DFT results

r2SCAN meta-GGA gives rhombohedral RbBa3Ir6O19 in R3, #146 a largest local moment of 0.40 Bohr magnetons, a Js of 0.00 T, an abs(P(EF)) of 0.00 % and an energy advantage of parallel spin alignment over the best alternative arrangement of -9 meV per magnetic atom.
r²SCAN+U predicts that Cu6Ge5O14(BO3)F in P1 has a largest local moment of 0.71 Bohr magnetons, a Js of 0.00 T and an energy advantage of parallel spin alignment over the best alternative arrangement of -29 meV per magnetic atom.
r²SCAN+U gives triclinic Y7Cu16TaO32 in P1, #1 (remark: the magnetic order is undecided) a largest local moment of 0.70 Bohr magnetons, a Js of 0.04 T and an energy advantage of parallel spin alignment over the best alternative arrangement of -5 meV per magnetic atom.
r2SCAN meta-GGA gives tetragonal K2BaIrO4 in I-4m2, #119 a largest local moment of 1.15 Bohr magnetons, a Js of 0.00 T and an energy advantage of parallel spin alignment over the best alternative arrangement of -6 meV per magnetic atom.